Calculated properties

YSc3AlInN6 (Pmm2, #25) was studied in DFT-LDA (remark: doubtful), where its hole conductivity effective mass (directional harmonic mean) equals 0.444 m0. gahnite (ZnAl2O4) (-2.4% biaxial strain in the (001) plane) was studied in r²SCAN (remark: doubtful), where its hole conductivity effective mass (directional harmonic mean) equals 1.009 m0. Within MS2, a nanosheet of W2Mo2S5Se3 (+1.2% uniaxial strain in its plane, at right angles to a shortest lattice vector) (remark: doubtful) is found to have a hole conductivity effective mass (directional harmonic mean) of 2.644 m0. Within GGA-PBEsol, AlSc2Ga3N6 (P3m1, #156) (+2% uniaxial strain along [0001], other dimensions held) is found to have a hole conductivity effective mass (directional harmonic mean) of 0.712 m0, an energy relative to the unstrained structure of 5.623 meV per atom and a σ (uniaxial, tension positive) of 9.327 GPa. Within r2SCAN+rVV10, SnGeSSe (Pm) (-1.5% biaxial strain in the (001) plane) is found to have a hole conductivity effective mass (directional harmonic mean) of 0.298 m0, an energy relative to the unstrained structure of 3.060 meV per atom and a half-trace of the in-plane stress tensor (compression negative) of -1.407 GPa. Within mBJ, Ti5SiN8 (F-43m, #216) (+1% biaxial strain in the (001) plane) is found to have a hole conductivity effective mass (directional harmonic mean) of 0.813 m0. PbGeSi2O8 (P3m1, #156) was studied in GGA-PBE, where its hole conductivity effective mass (directional harmonic mean) equals 2.717 m0. scheelite-type AgReO4 was studied in GGA-PBEsol (remark: doubtful), where its hole conductivity effective mass (directional harmonic mean) equals 2.006 m0. Within optB86b-vdW, K3NaTe2O6 (P-3) (-3.6% biaxial strain in the (0001) plane, other dimensions held) is found to have a hole conductivity effective mass (directional harmonic mean) of 2.072 m0. Within DFT-LDA, MgZnSi2N4 (P21) (-4.5% uniaxial strain along [001]) (remark: doubtful) is found to have a hole conductivity effective mass (directional harmonic mean) of 1.362 m0. matlockite-type BaFCl (P4/nmm) was studied in DFT-LDA, where its hole conductivity effective mass (directional harmonic mean) equals 1.316 m0. Within r²SCAN, NaGaTe2 (I-42d) is found to have a hole conductivity effective mass (directional harmonic mean) of 0.425 m0. CdZnSn2O6 (R3, #146) (-1.5% biaxial strain in the (10-10) plane) was studied in GGA-PBE (remark: doubtful), where its hole conductivity effective mass (directional harmonic mean) equals 2.744 m0. Zn3S2Se (P3m1, #156) was studied in GGA-PBEsol, where its hole conductivity effective mass (directional harmonic mean) equals 0.315 m0. Cs3Ca2Cl7 (I4/mmm, #139) (on the lattice of Rb3Ca2Cl7) was studied in mBJ (remark: doubtful), where its hole conductivity effective mass (directional harmonic mean) equals 3.073 m0. Within DFT-LDA, Al5GaAs4Sb2 (P1, #1) (+2% biaxial strain in the (100) plane, other dimensions held) (remark: doubtful) is found to have a hole conductivity effective mass (directional harmonic mean) of 0.127 m0. α-Na2MoO4 (+1% uniaxial strain along [001], other dimensions held) was studied in GGA-PBEsol, where its hole conductivity effective mass (directional harmonic mean) equals 5.808 m0, its energy relative to the unstrained structure equals 0.381 meV per atom and its σ (uniaxial, tension positive) equals 0.953 GPa. Within GGA-PBEsol, Pb2ZrHfO6 (P4mm, #99) is found to have a hole conductivity effective mass (directional harmonic mean) of 0.562 m0. Within GGA-PBEsol, MgSnO2 (P2_1/m, #11) is found to have a hole conductivity effective mass (directional harmonic mean) of 1.204 m0. Zn8S5Se3 (P3m1, #156) (-1% biaxial strain in the (0001) plane) was studied in r²SCAN, where its hole conductivity effective mass (directional harmonic mean) equals 0.450 m0, its energy relative to the unstrained structure equals 2.142 meV per atom and its half-trace of the in-plane stress tensor (compression negative) equals -1.579 GPa. Within GGA-PBEsol, YLuO3 (R3c) (+1.5% uniaxial strain along [11-20]) (remark: doubtful) is found to have a hole conductivity effective mass (directional harmonic mean) of 1.727 m0. LiBSe2 (Cm, #8) was studied in GGA-PBE (remark: doubtful: it relaxed to a cell whose proportions differ from the given one's by over 8%), where its hole conductivity effective mass (directional harmonic mean) equals 0.497 m0. Within GGA-PBEsol, Ga2Al2P3As (Pm, #6) is found to have a hole conductivity effective mass (directional harmonic mean) of 0.227 m0. InGaAlP3 (P3m1, #156) was studied in GGA-PBEsol, where its hole conductivity effective mass (directional harmonic mean) equals 0.235 m0, its isotropic shear modulus μ (Hill approximation) equals 42.07 GPa, its aggregate Young's modulus Y (VRH) equals 107.0 GPa, its elastic constant C11 equals 140.0 GPa and its elastic constant C12 equals 48.67 GPa. MgScGaO4 (R3m) (+1.6% biaxial strain in the (0001) plane, other dimensions held) was studied in DFT-LDA, where its hole conductivity effective mass (directional harmonic mean) equals 1.419 m0. Within GGA-PBE, NaLaTi2O6 (Imm2) (remark: doubtful) is found to have a hole conductivity effective mass (directional harmonic mean) of 1.831 m0. Within GGA-PBEsol, a nanosheet of In2SbBr (remark: doubtful) is found to have a hole conductivity effective mass (directional harmonic mean) of 1.022 m0. AlGa5P6 (Cm, #8) was studied in r²SCAN, where its hole conductivity effective mass (directional harmonic mean) equals 0.248 m0. Within r2SCAN+D4, Sb2SSeTe (R3m, #160) (remark: doubtful) is found to have a hole conductivity effective mass (directional harmonic mean) of 0.360 m0. Within GGA-PBEsol, MgZn2In2O6 (R3m) (+0.8% biaxial strain in the (0001) plane) is found to have a hole conductivity effective mass (directional harmonic mean) of 1.278 m0, an energy relative to the unstrained structure of 1.262 meV per atom and a half-trace of the in-plane stress tensor (compression negative) of 2.166 GPa. scheelite HfGeO4 (-1.5% biaxial strain in the (001) plane) was studied in rev-vdW-DF2 (remark: doubtful), where its hole conductivity effective mass (directional harmonic mean) equals 1.407 m0. La3AlO6 (P3m1, #156) was studied in GGA-PBEsol (remark: doubtful), where its hole conductivity effective mass (directional harmonic mean) equals 5.657 m0.